First-principles data

## Cu2Co7Y3 [R-3m, No. 166], fixed Y3Co7Pt2 cell
DFT (r2SCAN) results
total magnetic moment per atom: 0.7 μB/atom